Computed values

CaMg2PBi in P3m1, +3.6% biaxial strain in the (11-20) plane, other dimensions held by PBEsol -> mean distance to the closest neighbouring atom 2.799 angstrom, minimum distance from Mg to its nearest neighbors 2.651 angstrom, distance from magnesium to the furthest atom in its first coordination sphere 2.867 angstrom
ordered Sn0.75Si0.25O2 in R-3, (0001) plane strained biaxially by +2.4%, remaining dimensions unchanged by PBEsol -> mean distance to the closest neighbouring atom 1.942 angstrom, minimum distance from Sn to its nearest neighbors 2.052 angstrom, distance from tin to the furthest atom in its first coordination sphere 2.207 angstrom
PtCoPAs in Pmm2, fixed CoNiPAs cell by r2SCAN -> mean distance to the closest neighbouring atom 2.274 angstrom, mean bond length between the Pt site and its 8 nearest neighbours 2.456 angstrom
Cd2PbP2 in P-4m2, on the lattice of Mg2PbP2 by PBE -> mean distance to the closest neighbouring atom 2.769 angstrom, mean bond length between the Cd site and its 5 nearest neighbours 2.727 angstrom
PtCoMn2 in P4/mmm, fixed Mn2CoNi cell by r2SCAN -> mean distance to the closest neighbouring atom 2.462 angstrom, mean bond length between the Pt site and its 8 nearest neighbours 2.576 angstrom
GaZrCo2 Heusler alloy by PBEsol -> mean distance to the closest neighbouring atom 2.589 angstrom, lattice parameter a 5.978 angstrom, mean bond length between the Zr site and its 8 nearest neighbours 2.589 angstrom
Ag2TlAsO4 in I-42m, fixed KAg2AsO4 cell by PBE -> mean distance to the closest neighbouring atom 2.050 angstrom, mean bond length between the Tl site and its 8 nearest neighbours 2.979 angstrom
Hf2ZrTiN4 in Cm, +3% biaxial strain in the (010) plane, other dimensions held by PBEsol -> mean distance to the closest neighbouring atom 2.236 angstrom, minimum distance from Hf to its nearest neighbors 2.224 angstrom, distance from hafnium to the furthest atom in its first coordination sphere 2.334 angstrom